{"formula": "BaSrAsBr", "sg": "R3m", "xc": "DFT (LDA)", "heat of formation [eV per atom]": -1.70}
{"formula": "NbIr₂", "sg": "I4/mmm", "xc": "vdW-DF3-opt1", "atomic volume [Å^3/atom]": 15.7}